Calculated properties

InBi (space group F-43m)
functional: TM
enthalpy of formation: 0.1 eV atom⁻¹

Fe2Ni (space group Fd-3m, no. 227)
functional: PET-OMat-S (machine-learned potential)
enthalpy of formation: 0.2 eV atom⁻¹

NbVAu8 (space group Cmmm)
functional: DFT-HSE06
enthalpy of formation: -0.1 eV atom⁻¹

barium orthothiophosphate (space group R-3m, no. 166)
functional: r2SCAN+D3(BJ)-ATM
enthalpy of formation: -1.5 eV atom⁻¹

TaAu (space group Pmmn, no. 59)
functional: MS-PBEl
enthalpy of formation: -0.2 eV atom⁻¹

BaSr2Cd2O5 (space group C2/m, no. 12)
functional: DFT-HSE06
enthalpy of formation: -2.0 eV atom⁻¹

Y3LuGaB3 (space group Cm, no. 8)
functional: MACE-MPA-0 (machine-learned potential)
enthalpy of formation: -0.3 eV atom⁻¹

BaZn2Al (space group R-3m, no. 166)
functional: DFT-PBEsol
enthalpy of formation: -0.2 eV atom⁻¹

Rh3Pd2PtO6 (space group C2/m, no. 12)
functional: r2SCAN+rVV10
remark: doubtful: it includes the strain energy of another functional's geometry
enthalpy of formation: -0.8 eV atom⁻¹

CsSiS3 (space group P-1, no. 2)
functional: r2SCAN+D3(BJ)
remark: doubtful: it includes the strain energy of another functional's geometry
enthalpy of formation: -1.1 eV atom⁻¹

sodium hydride (space group Fm-3m, no. 225)
functional: DFT-PBEsol
enthalpy of formation: -0.2 eV atom⁻¹
experiment: formation enthalpy = -13.7 kcal/mol (rock-salt, 298 K)

Sc3In3TiSe8 (space group R-3m, no. 166)
functional: DFT-PBEsol
enthalpy of formation: -1.2 eV atom⁻¹

Mg3Se2Te (space group Imm2, no. 44)
functional: DFT-PBEsol
enthalpy of formation: -1.1 eV atom⁻¹

CaCuPN (space group P4/nmm, no. 129)
functional: DFT-HSE06
enthalpy of formation: -0.7 eV atom⁻¹

MoIrGe (space group Imma, no. 74)
functional: MACE-MPA-0 (machine-learned potential)
enthalpy of formation: -0.1 eV atom⁻¹

Zr2AlC MAX phase (space group P6_3/mmc, no. 194)
functional: r2SCAN+SOC
enthalpy of formation: -0.8 eV atom⁻¹

In2AsBi (space group I-42d)
functional: DFT-r2SCAN
enthalpy of formation: -0.2 eV atom⁻¹

Hf2B (space group R-3m, no. 166)
functional: DFT (LDA)
enthalpy of formation: -0.5 eV atom⁻¹

MgZnIn2F6 (space group Fm-3m, no. 225)
functional: DFT-PBEsol
enthalpy of formation: -2.4 eV atom⁻¹

Ba6ZrTe3Se5 (space group Fmm2, no. 42)
functional: DFT-PBEsol
enthalpy of formation: -1.8 eV atom⁻¹

Y3IrNi2 (space group P4/mmm, no. 123)
functional: DFT-HSE06
enthalpy of formation: -0.6 eV atom⁻¹

Zn2TiSe2S2 (space group Fmm2, no. 42)
functional: DFT-r2SCAN
enthalpy of formation: -1.0 eV atom⁻¹

Ba2SrO3 (space group Immm, no. 71)
functional: DFT-r2SCAN
enthalpy of formation: -2.8 eV atom⁻¹

Sc2ZrN (space group Immm)
functional: AM05
remark: doubtful: it includes the strain energy of another functional's geometry
enthalpy of formation: -0.9 eV atom⁻¹

TaReS3Te (space group P3m1)
functional: SCAN+rVV10
enthalpy of formation: -0.6 eV atom⁻¹

Ba2ZrSnN4 (space group I-4, no. 82)
functional: optB88-vdW
enthalpy of formation: -0.9 eV atom⁻¹

BaCa (space group P-3m1, no. 164)
functional: DFT-PBEsol
enthalpy of formation: 0.0 eV atom⁻¹

Ba3Au2Cd2As4 (space group P-3m1)
functional: WC
enthalpy of formation: -0.8 eV atom⁻¹

Mo3Rh2Pt (space group P3m1, no. 156)
functional: DFT-r2SCAN
enthalpy of formation: 0.0 eV atom⁻¹

Ba4AsSe2Cl (space group P2/m, no. 10)
functional: DFT-PBEsol
enthalpy of formation: -1.9 eV atom⁻¹

CsTaOBr2Cl2 (space group C2, no. 5)
functional: DFT (LDA)
remark: doubtful: it includes the strain energy of another functional's geometry
enthalpy of formation: -2.0 eV atom⁻¹

HfTa3CN3 (space group Pm-3m, no. 221)
functional: DFT-HSE06
remark: doubtful: it includes the strain energy of another functional's geometry
enthalpy of formation: -1.1 eV atom⁻¹